Relaxed structures from a DFT study of interstitial O near the interface of HfO2 on Si(001)

They can include metastable forms and reference structures, such as a clean host or a free molecule. Learned potentials proposed many of the starting structures, and made any amorphous part.

A periodic cell (H4Hf39O91Si104), relaxed in r2SCAN:
238
Lattice="10.8885 0 0 0 10.8885 0 -0.3885 -0.5417 31.6355" pbc="T T T"
O 1.337 9.327 0.153
O 1.208 4.13 0.265
Si 7.649 8.363 0.367
Si 0.172 10.461 0.398
Si 5.372 10.698 0.421
Si 2.42 3.051 0.527
Si -0.005 5.168 0.649
Si 7.462 3.159 0.722
Si 5.842 4.952 0.718
Si 2.405 8.199 0.672
Si 1.254 1.29 1.667
Si 9.339 9.451 1.682
Si 6.556 1.315 1.831
Si 9.321 3.998 1.916
Si 3.991 4.077 1.916
Si 6.715 6.772 1.883
Si 3.944 9.477 1.865
Si 1.16 6.723 1.959
Si 8.03 -0.046 3.098
Si 10.744 2.574 3.132
Si 2.569 -0.01 3.163
Si 5.298 8.099 3.213
Si 10.644 8.126 3.188
Si 5.237 2.632 3.272
Si 2.605 5.415 3.259
Si 8.07 5.446 3.283
Si 9.376 1.272 4.527
Si 1.211 3.984 4.515
Si 1.175 9.495 4.506
Si 6.684 9.487 4.512
Si 3.895 1.285 4.615
Si 6.648 4.036 4.561
Si 3.933 6.775 4.609
Si 9.403 6.776 4.643
Si 5.311 -0.074 5.905
Si 10.718 -0.067 5.911
Si 2.546 2.664 5.938
Si 8.027 2.658 5.89
Si 5.289 5.387 5.939
Si 10.779 5.364 5.911
Si 2.538 8.138 5.904
Si 8.005 8.139 5.931
Si 1.184 1.299 7.274
Si 6.665 1.297 7.27
Si 3.924 4.021 7.298
Si 9.389 4.019 7.252
Si 1.228 6.734 7.285
Si 6.652 6.765 7.278
Si 3.932 9.467 7.259
Si 9.372 9.471 7.301
Si 2.571 -0.058 8.601
Si 5.303 2.652 8.638
Si 10.735 2.671 8.631
Si 8.032 5.395 8.597
Si 5.273 8.103 8.634
Si 10.73 8.082 8.634
Si 8.011 -0.058 8.662
Si 2.583 5.387 8.672
Si 3.915 1.286 9.983
Si 9.386 1.322 9.997
Si 1.202 4.016 10.019
Si 6.68 4.049 9.961
Si 3.959 6.739 10.034
Si 9.373 6.72 10.006
Si 1.235 9.446 9.953
Si 6.623 9.457 10.008
Si -0.112 -0.072 11.288
Si 8.045 2.726 11.332
Si 7.966 8.05 11.348
Si 5.247 -0.069 11.365
Si 2.575 2.644 11.363
Si 5.334 5.361 11.376
Si 10.741 5.378 11.391
Si 2.576 8.109 11.355
Si 6.607 1.4 12.602
Si 9.374 9.459 12.568
Si 1.238 1.239 12.711
Si 3.958 3.994 12.718
Si 1.244 6.74 12.724
Si 9.4 4.026 12.789
Si 6.665 6.684 12.809
Si 3.909 9.436 12.77
Si 8.002 0.009 13.786
Si 10.704 8.135 13.961
Si -0.088 2.606 14.068
Si 5.313 2.671 14.119
Si 2.647 5.373 14.084
Si 5.239 8.035 14.131
Si 2.579 -0.065 14.161
Si 8.05 5.344 14.232
Si 6.673 9.579 15.129
Si 9.256 1.29 15.268
Si 1.424 3.849 15.407
Si 9.447 6.829 15.445
Si 1.132 9.432 15.411
Si 4.039 1.233 15.528
Si 6.618 4.007 15.61
Si 3.924 6.681 15.624
Si 8.084 8.375 16.436
O 0.459 4.619 16.481
Si 10.33 10.602 16.559
Si 5.593 -0.047 16.742
Si 2.048 7.687 16.661
Si 7.714 2.273 16.768
Si 3.003 2.847 16.861
Si 0.23 6.157 16.983
Si 5.145 5.176 17.108
O 9.173 9.499 17.206
O 6.68 1.076 17.312
O 6.978 7.652 17.345
O 4.056 3.962 17.56
O 10.574 0.45 18.015
H 8.426 2.808 17.954
H 2.342 8.243 17.998
O 5.016 9.89 17.966
O 2.359 2.269 18.246
O 5.706 5.757 18.535
O -0.02 6 18.553
Hf 5.951 8.023 19.036
Hf 9.205 10.264 19.307
O 7.689 9.019 19.41
Hf 0.965 1.454 19.453
O 3.888 7.911 19.591
O 1.648 10.336 19.55
O 10.591 2.953 19.748
Hf 3.652 10.03 19.699
O 8.067 0.934 19.888
O 4.324 1.084 19.93
O 8.497 6.172 19.878
O 5.962 3.035 20.043
Hf 10.098 4.947 20.055
Hf 3.932 3.19 20.215
O 10.076 8.795 20.333
O 2.467 4.58 20.484
Hf 6.8 4.979 20.453
O 5.46 9.75 20.628
O 8.488 3.81 20.685
O 10.466 0.44 20.768
Hf 6.231 0.902 20.785
O 6.469 7.173 20.764
O 2.075 1.999 21.061
O 4.794 5.086 21.067
Hf 3.309 6.645 21.143
Hf 8.341 7.882 21.176
Hf 9.182 2.049 21.387
Hf 0.842 9.624 21.475
O 0.36 5.317 21.604
O 1.502 7.692 21.593
O 2.941 10.097 21.63
O 7.59 9.939 21.897
O 7.293 1.963 22.194
O 4.029 2.908 22.249
Hf 1.664 3.834 22.295
O 4.386 7.695 22.345
O 9.141 6.391 22.409
O 6.889 4.978 22.504
O -0.232 2.855 22.552
O 5.224 0.494 22.654
Hf 3.178 0.89 22.75
Hf 5.672 9.134 22.758
O 3.023 5.461 22.944
O 10.184 8.789 22.887
Hf 0.16 6.82 23.028
O 1.076 -0.193 23.249
Hf 5.005 4.561 23.231
O 7.403 7.994 23.247
O 9.21 0.801 23.401
O 2.029 2.291 23.691
Hf 8.603 9.79 23.725
Hf 7.832 6.041 24.02
Hf 0.194 1.514 24.09
Hf 6.766 1.516 24.103
O 0.86 5.078 24.088
O 5.976 3.277 24.409
O 1.637 7.763 24.363
O 6.652 10.383 24.449
O 3.294 -0.226 24.499
O 5.723 6.022 24.521
O 9.924 6.69 24.849
O 4.954 8.612 24.763
Hf 2.611 6.019 24.966
O 3.66 4.271 25.102
O 8.542 4.451 25.218
Hf 1.653 9.61 25.277
O 0.241 2.891 25.546
O 5.117 1.365 25.601
O 8.849 9.647 25.714
O 0.712 0.43 25.794
O 7.987 1.542 25.769
Hf 10.513 4.837 25.779
O 7.645 7.075 25.845
Hf 4.783 10.3 25.9
Hf 5.668 7.281 26.106
Hf 4.38 3.023 26.417
O 3.659 6.855 26.507
O 1.408 5.691 26.568
Hf 9.399 7.801 26.581
O 0.338 8.743 26.737
O 3.048 9.514 26.791
Hf 7.797 3.314 26.851
O 5.941 4.215 26.901
O 6.222 9.22 27.06
Hf 8.006 -0.108 27.32
O 2.503 2.721 27.347
Hf 0.475 1.854 27.364
O 9.773 3.41 27.365
O 9.886 6.023 27.522
O 4.494 0.343 27.948
O 9.816 0.525 27.873
O 7.093 1.725 28.025
Hf 2.34 6.691 28.139
O 6.118 6.753 28.117
O 8.89 8.927 28.225
O 1.434 0.245 28.551
O 3.678 5.307 28.696
Hf -0.07 9.746 28.689
O 4.732 2.971 28.761
O 7.827 4.345 28.75
Hf 3.122 9.952 28.814
Hf 5.861 4.91 28.886
Hf 10.089 4.65 29.027
O 1.638 8.488 29.006
O 0.529 2.998 29.098
O 6.933 -0.422 29.198
Hf 2.505 3.638 29.163
O 1.2 5.389 29.198
O 4.374 8.455 29.242
Hf 6.361 8.498 29.183
Hf 5.634 1.187 29.285
O 7.493 7.347 30.473
O 10.217 10.243 30.523
O 4.433 -0.03 30.653
O 2.789 2.417 30.726
O 5.365 4.857 30.802
H 7.282 2.285 30.876
O 9.774 5.114 30.928
H 2.667 6.984 31.149
O 6.098 9.005 31.567

A periodic cell (H4Hf39O91Si104, charge -1, net moment 1 μB), relaxed in r2SCAN:
238
Lattice="10.8885 0 0 0 10.8885 0 -0.3885 -0.5417 31.6355" pbc="T T T"
O 1.305 9.39 0.153
O 1.167 4.2 0.265
Si 7.643 8.441 0.388
Si 0.129 10.512 0.389
Si 5.372 10.778 0.398
Si 2.374 3.118 0.544
Si 10.834 5.233 0.639
Si 7.416 3.223 0.733
Si 5.799 5.019 0.726
Si 2.371 8.262 0.683
Si 1.199 1.357 1.666
Si 9.309 9.528 1.713
Si 3.918 9.559 1.844
Si 6.512 1.389 1.851
Si 9.272 4.073 1.92
Si 3.945 4.15 1.929
Si 6.669 6.85 1.885
Si 1.106 6.795 1.96
Si 7.986 0.032 3.119
Si 10.69 2.647 3.139
Si 2.529 0.06 3.156
Si 5.253 8.179 3.215
Si 10.605 8.197 3.21
Si 5.187 2.706 3.288
Si 2.551 5.489 3.268
Si 8.019 5.522 3.29
Si 9.325 1.355 4.548
Si 1.152 4.062 4.526
Si 1.136 9.573 4.519
Si 6.632 9.564 4.528
Si 3.837 1.362 4.626
Si 6.597 4.116 4.577
Si 3.879 6.858 4.615
Si 9.348 6.851 4.658
Si 5.254 0.004 5.918
Si 10.671 0.012 5.922
Si 2.483 2.741 5.946
Si 7.972 2.738 5.909
Si 10.721 5.445 5.927
Si 5.232 5.47 5.948
Si 2.489 8.216 5.92
Si 7.95 8.216 5.944
Si 1.128 1.378 7.294
Si 6.602 1.379 7.287
Si 3.854 4.106 7.302
Si 9.332 4.101 7.273
Si 1.165 6.823 7.305
Si 6.594 6.848 7.293
Si 3.877 9.547 7.28
Si 9.315 9.556 7.31
Si 2.513 0.022 8.617
Si 5.22 2.733 8.636
Si 10.675 2.75 8.643
Si 7.972 5.479 8.606
Si 5.218 8.183 8.647
Si 10.67 8.18 8.649
Si 7.952 0.024 8.666
Si 2.518 5.472 8.679
Si 6.589 4.137 9.946
Si 3.845 1.369 10.005
Si 9.32 1.403 10.007
Si 1.142 4.096 10.03
Si 3.891 6.826 10.041
Si 9.311 6.814 10.013
Si 1.167 9.549 9.984
Si 6.563 9.546 10.022
Si 10.718 0.046 11.32
Si 7.938 2.8 11.289
Si 5.187 0.018 11.374
Si 2.506 2.724 11.381
Si 5.255 5.442 11.368
Si 10.678 5.469 11.377
Si 7.903 8.14 11.351
Si 2.515 8.199 11.357
Si 6.547 1.481 12.62
Si 9.316 9.55 12.573
Si 3.904 4.064 12.727
Si 9.258 4.133 12.709
Si 1.206 6.804 12.719
Si 1.148 1.382 12.778
Si 6.566 6.782 12.796
Si 3.835 9.54 12.782
Si 7.946 0.09 13.794
Si 10.662 8.206 13.918
Si 10.621 2.791 14.046
Si 5.262 2.752 14.135
Si 2.6 5.434 14.084
Si 5.153 8.119 14.135
Si 2.509 0.037 14.182
Si 7.945 5.431 14.179
Si 6.626 9.636 15.132
Si 9.196 1.379 15.28
Si 1.035 4.234 15.377
Si 9.394 6.869 15.365
Si 1.095 9.468 15.394
Si 4.007 1.304 15.553
Si 6.585 4.081 15.622
Si 3.873 6.739 15.646
Si 8.077 8.436 16.409
Si 10.342 -0.202 16.513
O 1.677 3.267 16.57
Si 1.933 7.668 16.641
Si 0.219 5.987 16.685
Si 5.566 0 16.77
Si 7.666 2.334 16.791
Si 3.118 2.791 17.118
Si 5.14 5.255 17.13
O 9.169 9.577 17.17
O 6.638 1.135 17.341
O 7.01 7.739 17.382
O 4.062 4.054 17.605
O -0.21 0.458 17.999
H 8.396 2.86 17.973
H 2.129 8.112 18.043
O 5.019 9.938 18.031
O -0.065 5.438 18.192
O 2.812 2.097 18.573
O 5.721 5.851 18.563
Hf 5.995 7.971 19.089
Hf 9.312 10.217 19.251
Hf 1.085 1.378 19.492
O 7.746 9.02 19.473
O 3.887 7.825 19.606
O 1.717 10.263 19.556
Hf 3.693 9.945 19.736
O -0.207 2.839 19.813
O 6.02 3.207 19.777
O 8.58 6.161 19.838
O 8.156 0.845 19.919
Hf 10.127 4.837 19.94
O 10.183 8.718 20.22
O 4.537 0.922 20.267
Hf 4.122 3.05 20.277
O 2.569 4.405 20.499
Hf 6.845 4.943 20.461
O 8.544 3.753 20.665
O 5.467 9.494 20.669
O 10.557 0.361 20.761
Hf 6.428 0.477 20.949
O 6.553 7.164 20.883
O 2.158 1.857 21.148
O 4.858 5.013 21.142
Hf 3.271 6.446 21.079
Hf 8.499 7.818 21.156
Hf 9.232 1.982 21.387
O 0.412 5.223 21.492
Hf 0.888 9.529 21.483
O 1.514 7.58 21.561
O 2.96 10.001 21.678
O 7.583 9.866 21.944
O 7.293 1.855 22.185
O 4.303 2.712 22.332
Hf 1.66 3.7 22.272
O 9.165 6.263 22.387
O 4.286 7.471 22.37
O 6.945 4.865 22.522
O -0.205 2.77 22.587
O 10.117 8.646 22.724
Hf 5.674 8.755 22.696
O 5.387 0.128 22.849
Hf 3.349 0.788 22.766
O 3.04 5.27 22.93
Hf 0.183 6.684 22.991
O 9.275 0.689 23.304
Hf 5.078 4.453 23.289
O 7.5 7.946 23.311
O 0.988 10.471 23.328
O 2.089 2.137 23.666
Hf 8.686 9.705 23.722
O 0.866 4.967 24.032
Hf 7.864 5.975 24.012
Hf 0.246 1.388 24.1
Hf 6.809 1.491 24.143
O 1.642 7.646 24.325
O 3.264 -0.38 24.483
O 5.736 6.02 24.479
O 6.237 3.307 24.558
O 5.122 8.627 24.706
O 9.963 6.63 24.814
Hf 2.644 5.911 24.927
O 6.901 -0.367 25.025
O 3.735 4.173 25.11
O 8.603 4.449 25.183
Hf 1.647 9.495 25.286
O 4.96 1.38 25.371
O 0.297 2.805 25.533
O 8.241 1.657 25.626
O 9.134 9.542 25.631
O 0.757 0.342 25.821
Hf 10.549 4.734 25.758
Hf 4.804 10.303 25.836
O 7.664 7.007 25.861
Hf 5.692 7.24 26.139
O 3.661 6.82 26.439
Hf 4.382 2.939 26.492
O 1.429 5.597 26.51
Hf 9.451 7.691 26.576
Hf 7.743 3.333 26.727
O 0.428 8.56 26.805
O 3.091 9.433 26.779
O 5.874 4.272 26.907
Hf 7.951 -0.16 27.024
O 6.191 9.147 27.067
O 9.737 3.348 27.319
Hf 0.429 1.789 27.365
O 2.495 2.707 27.367
O 9.903 5.926 27.49
O 6.865 1.663 27.634
O 4.437 0.396 27.847
O 9.763 0.458 27.782
Hf 2.27 6.675 28.079
O 6.126 6.756 28.149
O 8.85 8.865 28.139
O 1.388 0.209 28.539
O 7.794 4.267 28.713
O 3.63 5.331 28.683
Hf -0.129 9.727 28.674
O 4.729 2.982 28.786
Hf 3.115 9.921 28.766
Hf 5.84 4.909 28.89
Hf 10.035 4.573 29.009
O 1.666 8.469 29.029
O 6.984 -0.359 29.065
O 0.488 2.961 29.088
O 1.148 5.372 29.146
Hf 5.641 1.166 29.184
Hf 2.463 3.651 29.161
Hf 6.437 8.543 29.164
O 4.457 8.557 29.275
O 7.535 7.42 30.503
O 10.164 10.234 30.497
O 4.478 0.057 30.613
O 2.737 2.467 30.741
O 5.333 4.907 30.803
H 7.214 2.329 30.882
O 9.733 5.124 30.891
H 2.625 7.025 31.168
O 6.129 9.107 31.56

A periodic cell (H4Hf39O91Si104, charge -1, net moment 1 μB), relaxed in r2SCAN:
238
Lattice="10.8885 0 0 0 10.8885 0 -0.3885 -0.5417 31.6355" pbc="T T T"
O 1.329 9.356 0.158
O 1.205 4.175 0.256
Si 7.659 8.402 0.363
Si 0.153 10.475 0.404
Si 5.394 10.752 0.411
Si 2.398 3.074 0.533
Si 7.453 3.186 0.723
Si 5.827 4.979 0.725
Si 10.866 5.194 0.655
Si 2.399 8.225 0.671
Si 1.236 1.313 1.669
Si 9.337 9.47 1.705
Si 6.562 1.345 1.849
Si 3.955 9.506 1.842
Si 9.314 4.016 1.924
Si 3.982 4.09 1.921
Si 6.713 6.803 1.878
Si 1.154 6.749 1.961
Si 8.03 -0.023 3.116
Si 10.735 2.594 3.146
Si 2.57 0.006 3.151
Si 5.296 8.125 3.21
Si 10.645 8.144 3.204
Si 5.232 2.652 3.283
Si 2.597 5.433 3.263
Si 8.064 5.471 3.284
Si 9.377 1.288 4.548
Si 1.208 4.002 4.527
Si 1.183 9.513 4.512
Si 6.682 9.503 4.523
Si 3.892 1.294 4.616
Si 6.647 4.057 4.569
Si 3.934 6.794 4.611
Si 9.402 6.788 4.652
Si 5.308 -0.061 5.911
Si 10.726 -0.054 5.92
Si 2.545 2.67 5.937
Si 8.024 2.675 5.9
Si 5.289 5.404 5.944
Si 10.775 5.381 5.924
Si 2.541 8.152 5.91
Si 8.006 8.151 5.936
Si 1.19 1.31 7.286
Si 6.663 1.306 7.278
Si 3.926 4.023 7.293
Si 9.391 4.029 7.266
Si 1.228 6.752 7.297
Si 6.66 6.774 7.285
Si 3.936 9.476 7.269
Si 9.379 9.48 7.304
Si 2.577 -0.049 8.605
Si 5.301 2.661 8.64
Si 10.737 2.677 8.634
Si 8.039 5.406 8.605
Si 5.279 8.105 8.629
Si 10.734 8.103 8.646
Si 8.017 -0.05 8.652
Si 2.578 5.378 8.655
Si 3.914 1.297 9.991
Si 9.393 1.319 9.993
Si 1.203 4.018 10.025
Si 6.687 4.051 9.964
Si 3.966 6.714 10.001
Si 9.387 6.726 10.017
Si 1.241 9.471 9.971
Si 6.636 9.459 9.997
Si 5.264 -0.065 11.335
Si -0.101 -0.033 11.306
Si 8.057 2.719 11.316
Si 2.584 8.072 11.299
Si 7.974 8.056 11.338
Si 2.568 2.647 11.37
Si -0.137 5.382 11.396
Si 5.327 5.352 11.358
Si 6.625 1.393 12.588
Si 9.391 9.463 12.557
Si 3.96 3.99 12.718
Si 1.28 6.732 12.721
Si 3.932 9.386 12.679
Si 1.225 1.291 12.769
Si 9.4 4.022 12.786
Si 6.659 6.675 12.781
Si 8.033 0.018 13.767
Si 10.715 8.118 13.926
Si 2.578 -0.171 14.038
Si 5.314 2.641 14.088
Si 2.688 5.385 14.095
Si 5.259 8.043 14.089
Si -0.085 2.697 14.168
Si 8.014 5.322 14.197
Si 6.762 9.518 15.097
Si 4.1 1.027 15.349
Si 9.257 1.301 15.279
Si 9.485 6.749 15.385
Si 1.142 9.403 15.388
Si 1.28 4.146 15.529
Si 6.593 3.985 15.611
Si 3.959 6.729 15.617
Si 8.173 8.327 16.427
Si 10.373 -0.273 16.538
O 3.17 1.807 16.452
Si 2.007 7.623 16.633
Si 5.634 -0.141 16.697
Si 0.324 5.904 16.722
Si 7.682 2.242 16.764
Si 2.741 3.202 17.125
Si 5.174 5.243 17.105
O 9.223 9.494 17.198
O 6.653 1.035 17.299
O 7.06 7.677 17.38
O 4.015 4.137 17.611
O 10.628 0.46 18.006
H 8.38 2.768 17.966
H 2.209 8.096 18.023
O 5.024 9.842 17.961
O -0.032 5.431 18.238
O 5.767 5.802 18.544
O 2.298 2.668 18.601
Hf 5.972 8.009 19.034
Hf 9.231 10.264 19.273
Hf 0.977 1.432 19.515
O 7.699 9.039 19.457
O 3.881 7.86 19.594
O 1.667 10.335 19.552
Hf 3.656 9.985 19.692
O 10.524 2.844 19.832
O 8.056 0.892 19.926
O 8.56 6.192 19.868
O 4.336 1.031 20.006
O 5.942 3.062 20.01
Hf 10.08 4.865 19.971
Hf 3.935 3.152 20.271
O 10.107 8.775 20.262
Hf 6.778 4.962 20.456
O 2.456 4.564 20.576
O 5.44 9.677 20.622
O 8.463 3.805 20.682
O 10.465 0.396 20.78
O 6.496 7.186 20.8
Hf 6.248 0.789 20.868
O 4.78 5.061 21.082
Hf 3.249 6.563 21.105
Hf 8.399 7.854 21.147
O 2.067 1.953 21.151
Hf 9.163 2.023 21.408
Hf 0.843 9.601 21.477
O 0.294 5.293 21.552
O 1.468 7.65 21.579
O 2.94 10.055 21.645
O 7.462 10.037 21.98
O 7.243 1.966 22.215
O 4.128 2.816 22.31
Hf 1.599 3.816 22.334
O 4.323 7.592 22.341
O 9.093 6.374 22.433
O 6.858 4.981 22.51
O -0.273 2.851 22.593
Hf 5.605 8.99 22.697
O 5.24 0.333 22.785
Hf 3.178 0.85 22.793
O 10.104 8.762 22.789
O 3.007 5.408 22.963
Hf 0.117 6.785 23.013
O 1.038 -0.237 23.258
O 9.234 0.761 23.323
Hf 5 4.537 23.274
O 7.393 8.033 23.26
O 2.009 2.26 23.711
Hf 8.591 9.788 23.706
Hf 7.784 6.061 24.023
Hf 0.17 1.484 24.11
Hf 6.728 1.565 24.137
O 0.821 5.059 24.061
O 1.593 7.746 24.348
O 3.218 -0.273 24.529
O 6.115 3.374 24.503
O 5.665 6.077 24.507
O 5.024 8.707 24.719
O 9.911 6.699 24.84
O 6.797 -0.32 24.948
Hf 2.59 6.004 24.957
O 3.655 4.259 25.128
O 8.524 4.524 25.206
Hf 1.607 9.575 25.319
O 4.942 1.454 25.463
O 8.141 1.71 25.642
O 0.224 2.884 25.555
O 9.025 9.618 25.641
O 0.676 0.406 25.811
Hf 10.482 4.818 25.779
O 7.601 7.11 25.844
Hf 4.755 10.376 25.88
Hf 5.625 7.323 26.129
Hf 4.312 3.029 26.502
O 1.367 5.68 26.539
O 3.608 6.888 26.48
Hf 9.386 7.773 26.578
Hf 7.706 3.381 26.768
O 0.352 8.661 26.808
O 3.032 9.497 26.803
O 5.846 4.306 26.913
Hf 7.901 -0.103 27.057
O 6.156 9.224 27.075
O 9.692 3.417 27.343
Hf 0.378 1.85 27.378
O 2.43 2.76 27.384
O 9.839 6.003 27.512
O 6.877 1.716 27.724
O 9.711 0.518 27.806
O 4.4 0.424 27.898
Hf 2.235 6.714 28.118
O 6.075 6.805 28.134
O 8.793 8.927 28.159
O 1.345 0.258 28.538
O 7.753 4.334 28.741
O 3.59 5.358 28.706
Hf -0.169 9.779 28.673
O 4.686 3.024 28.778
Hf 3.074 9.962 28.801
Hf 5.796 4.961 28.894
Hf 9.988 4.637 29.029
O 1.618 8.511 29.033
O 6.934 -0.327 29.099
O 0.435 3.007 29.107
Hf 5.604 1.213 29.222
Hf 2.414 3.678 29.186
O 1.105 5.412 29.173
Hf 6.405 8.576 29.173
O 4.414 8.585 29.276
O 7.52 7.398 30.467
O 10.171 10.226 30.524
O 4.473 0.061 30.654
O 2.732 2.429 30.714
O 5.322 4.897 30.813
H 7.256 2.297 30.873
O 9.731 5.116 30.935
H 2.64 7.001 31.14
O 6.139 9.076 31.546

A periodic cell (H4Hf39O91Si104, charge -2), relaxed in r2SCAN:
238
Lattice="10.8885 0 0 0 10.8885 0 -0.3885 -0.5417 31.6355" pbc="T T T"
O 1.328 9.316 0.158
O 1.212 4.128 0.257
Si 7.636 8.347 0.381
Si 0.167 10.453 0.423
Si 5.35 10.678 0.438
Si 2.419 3.044 0.546
Si 7.447 3.146 0.74
Si 5.834 4.942 0.737
Si -0.002 5.158 0.673
Si 2.392 8.189 0.699
Si 1.252 1.282 1.687
Si 9.329 9.438 1.694
Si 6.543 1.296 1.842
Si 9.319 3.985 1.928
Si 3.986 4.067 1.937
Si 6.709 6.76 1.902
Si 3.933 9.462 1.89
Si 1.154 6.712 1.989
Si 10.738 2.563 3.149
Si 8.025 10.83 3.11
Si 2.563 -0.02 3.182
Si 5.293 8.084 3.232
Si 10.632 8.114 3.206
Si 5.229 2.614 3.286
Si 2.603 5.404 3.282
Si 8.069 5.435 3.295
Si 9.374 1.257 4.548
Si 1.207 3.972 4.536
Si 1.169 9.482 4.526
Si 6.682 9.474 4.529
Si 3.892 1.268 4.636
Si 6.647 4.019 4.574
Si 3.933 6.761 4.636
Si 9.4 6.761 4.665
Si 5.309 -0.086 5.913
Si 10.715 -0.078 5.924
Si 2.544 2.644 5.945
Si 8.028 2.641 5.899
Si 5.29 5.373 5.949
Si 10.776 5.357 5.924
Si 2.538 8.124 5.915
Si 8.005 8.124 5.939
Si 1.183 1.286 7.288
Si 6.664 1.281 7.281
Si 3.925 3.999 7.3
Si 9.391 4.004 7.264
Si 1.226 6.727 7.301
Si 6.658 6.749 7.288
Si 3.935 9.452 7.269
Si 9.373 9.456 7.31
Si 2.578 -0.069 8.595
Si 8.014 -0.07 8.65
Si 5.301 2.636 8.634
Si 10.732 2.655 8.629
Si 8.043 5.386 8.596
Si 5.277 8.081 8.623
Si 10.733 8.079 8.639
Si 2.58 5.359 8.653
Si 3.912 1.275 9.985
Si 9.388 1.301 9.991
Si 1.199 4 10.019
Si 6.686 4.033 9.952
Si 3.965 6.698 9.999
Si 9.388 6.705 10.012
Si 6.632 9.439 9.994
Si 1.24 9.452 9.962
Si -0.101 -0.051 11.29
Si 5.261 -0.082 11.326
Si 8.051 2.704 11.304
Si 5.329 5.336 11.342
Si 7.976 8.038 11.326
Si 2.586 8.061 11.287
Si 2.567 2.627 11.355
Si -0.136 5.367 11.387
Si 9.394 9.449 12.544
Si 6.614 1.383 12.578
Si 3.961 3.973 12.698
Si 1.282 6.724 12.708
Si 3.928 9.375 12.676
Si 1.223 1.273 12.754
Si 9.396 4.007 12.774
Si 6.658 6.662 12.767
Si 8.036 0.011 13.74
Si -0.169 8.109 13.909
Si 2.571 -0.181 14.033
Si 5.301 2.628 14.075
Si -0.086 2.679 14.145
Si 2.695 5.377 14.062
Si 5.263 8.032 14.076
Si 8.012 5.312 14.177
Si 6.769 9.516 15.076
Si 4.089 1.02 15.349
Si 9.259 1.283 15.262
Si 9.491 6.736 15.362
Si 1.135 9.393 15.385
Si 1.289 4.139 15.49
Si 6.588 3.973 15.586
Si 3.96 6.71 15.597
Si 8.181 8.317 16.4
O 3.178 1.78 16.491
Si 10.363 10.598 16.533
Si 2.011 7.606 16.613
Si 5.644 -0.139 16.674
Si 7.686 2.239 16.733
Si 0.331 5.89 16.698
Si 2.734 3.204 17.096
Si 5.175 5.225 17.082
O 9.218 9.477 17.198
O 6.652 1.042 17.29
O 7.053 7.648 17.329
O 4.02 4.115 17.632
H 8.383 2.775 17.932
O 5.045 9.844 17.947
O 10.607 0.447 18.008
H 2.226 8.06 18.009
O -0.031 5.425 18.216
O 5.774 5.789 18.518
O 2.226 2.736 18.574
Hf 5.986 8.017 18.978
Hf 9.207 10.267 19.284
O 7.699 9.021 19.402
Hf 0.963 1.437 19.483
O 1.675 10.351 19.544
O 3.915 7.924 19.592
Hf 3.685 10.035 19.687
O 10.508 2.851 19.81
O 8.048 0.923 19.897
O 4.265 1.124 19.887
O 8.571 6.191 19.865
O 5.917 3.06 20.043
Hf 10.093 4.888 19.959
Hf 3.861 3.245 20.187
O 10.093 8.796 20.311
Hf 6.802 5.01 20.435
O 2.444 4.66 20.558
O 5.474 9.822 20.636
O 8.463 3.816 20.65
O 6.499 7.18 20.737
O 10.463 0.415 20.788
Hf 6.193 1.001 20.752
O 4.79 5.12 21.046
O 2.029 2.006 21.118
Hf 3.328 6.677 21.15
Hf 8.354 7.899 21.177
Hf 9.181 2.049 21.382
Hf 0.848 9.627 21.477
O 0.289 5.31 21.567
O 1.498 7.688 21.588
O 2.941 10.114 21.629
O 7.627 9.905 21.899
O 7.285 1.992 22.187
O 3.991 2.948 22.238
Hf 1.638 3.865 22.325
O 4.415 7.728 22.348
O 9.113 6.413 22.443
O 6.873 4.998 22.497
O 5.216 0.55 22.643
O -0.258 2.867 22.581
Hf 3.166 0.921 22.746
Hf 5.687 9.181 22.748
O 10.185 8.788 22.875
O 3.03 5.5 22.967
Hf 0.14 6.811 23.011
Hf 4.992 4.577 23.222
O 1.064 -0.187 23.258
O 7.385 8.001 23.272
O 9.192 0.808 23.416
O 2.019 2.306 23.717
Hf 8.605 9.789 23.73
Hf 7.815 6.05 24.03
Hf 0.185 1.524 24.099
Hf 6.771 1.531 24.099
O 0.853 5.087 24.08
O 5.948 3.28 24.394
O 1.627 7.777 24.36
O 6.651 10.401 24.419
O 3.29 -0.203 24.502
O 5.711 6.028 24.535
O 4.954 8.636 24.774
O 9.927 6.696 24.86
Hf 2.61 6.044 24.977
O 3.647 4.287 25.119
O 8.534 4.457 25.236
Hf 1.648 9.622 25.28
O 5.127 1.374 25.626
O 0.234 2.903 25.557
O 8.829 9.651 25.726
O 0.704 0.44 25.803
O 7.974 1.549 25.784
Hf 10.507 4.849 25.793
O 7.643 7.079 25.86
Hf 4.763 10.314 25.916
Hf 5.668 7.302 26.112
Hf 4.376 3.035 26.426
O 3.658 6.878 26.514
O 1.404 5.712 26.575
Hf 9.401 7.81 26.591
O 0.33 8.757 26.732
O 3.035 9.54 26.8
Hf 7.799 3.314 26.876
O 5.945 4.211 26.91
O 6.217 9.236 27.068
Hf 7.996 -0.11 27.341
Hf 0.473 1.861 27.376
O 2.502 2.724 27.361
O 9.776 3.421 27.379
O 9.884 6.032 27.535
O 9.809 0.535 27.884
O 4.491 0.345 27.974
O 7.094 1.722 28.052
O 6.114 6.758 28.124
Hf 2.358 6.707 28.159
O 8.893 8.935 28.235
O 1.429 0.255 28.56
O 3.684 5.303 28.694
Hf -0.076 9.756 28.709
O 4.735 2.97 28.771
O 7.828 4.349 28.763
Hf 3.117 9.967 28.845
Hf 5.861 4.913 28.904
Hf 10.1 4.66 29.048
O 1.624 8.498 29.008
O 0.531 3.004 29.108
O 6.922 -0.429 29.216
Hf 2.508 3.639 29.183
O 1.209 5.398 29.201
O 4.332 8.419 29.211
Hf 6.33 8.494 29.212
Hf 5.634 1.19 29.319
O 7.473 7.337 30.475
O 10.223 10.243 30.538
O 4.409 -0.069 30.645
O 2.789 2.41 30.735
O 5.364 4.849 30.812
H 7.243 2.273 30.882
O 9.787 5.115 30.941
H 2.648 6.978 31.166
O 6.069 8.981 31.549
